First-principles data

* hydroxyl-terminated bixbyite In₂O₃(111) with 3.4 bridging OH groups per square nanometer, surface In atom (bonded to 5 O, and to O of the adsorbate; 1.2 Å below the adsorbate-free surface's top heavy atom; In-O 2.10 to 2.34 Å, In-adsorbate O 2.33 Å) beside intact adsorbed HCOOH, coverage 0.56 per nm²: r2SCAN ΔSCF on r2SCAN+rVV10 geometries (remark: its calibration, in a metal, may not carry over; at best metastable, as a reacted form is lower) In 3d5/2 binding energy (referenced to the vacuum level of the adsorbate-free surface, calibrated to one measured line) 448.39 eV
* TiN(111), with a full layer of O in the places of the next N, and H on one O in three, In atom (in C2H6In; bonded to 2 C, and to 2 O of the surface) of the adsorbed product of the step O-H* + InMe3 → O-InMe2* + CH4, coverage 1.08 per nm²: r2SCAN ΔSCF on r2SCAN+rVV10 geometries (remark: its lab check passed, but had no case like this; an idealized termination; its calibration, in a metal, may not carry over; the product may have lower forms) In 3d5/2 BE (vs. E_F, one-point calibration to experiment) 445.23 eV
* clean Ge(100)-p(2×2) surface with asymmetric dimers, In atom (in C2H6In; bonded to 2 C, and to 2 Ge of the surface) of the adsorbed product of the step InMe3 → InMe2* + Me*, coverage 0.78 per nm²: r2SCAN ΔSCF on r2SCAN+rVV10 geometries (remark: its lab check passed, but had no case like this; its calibration, in a metal, may not carry over; the product may have lower forms) In 3d5/2 binding energy (referenced to the vacuum level of the adsorbate-free surface, calibrated to one measured line) 448.60 eV
* bare (111)-oriented iridium surface, In atom (bonded to 3 Cl, and to Ir of the surface) of intact adsorbed InCl3, coverage 0.98 per nm²: RPBE ΔSCF on r2SCAN+rVV10 geometries (remark: its lab check passed, but had no case like this; its calibration, in a metal, may not carry over; at best metastable, as a reacted form is lower) In 3d5/2 BE (vs. E_F, one-point calibration to experiment) 444.04 eV
* bare (110) face of InAs, surface In atom (bonded to 3 As, and to S of the adsorbate; 0.2 Å below the adsorbate-free surface's top heavy atom) beside the adsorbed product of the step H2S → SH* + H* (H2S dissociates at a bond to H), coverage 0.64 per nm²: r2SCAN ΔSCF on r2SCAN+rVV10 geometries (remark: its lab check passed, but had no case like this; its calibration, in a metal, may not carry over; the product may have lower forms) In 3d5/2 binding energy (referenced to the vacuum level of the adsorbate-free surface, calibrated to one measured line) 448.96 eV
* hydroxylated α-quartz SiO₂(101̄0) with 7.6 vicinal silanol groups per nm², In atom (in C2H6In; bonded to 2 C, and to 2 O of the surface) of the adsorbed product of the step O-H* + InMe3 → O-InMe2* + CH4, coverage 0.76 per nm²: r2SCAN ΔSCF on r2SCAN+rVV10 geometries (remark: its lab check passed, but had no case like this; its calibration, in a metal, may not carry over; the product may have lower forms) In 3d5/2 binding energy (referenced to the vacuum level of the adsorbate-free surface, calibrated to one measured line) 450.61 eV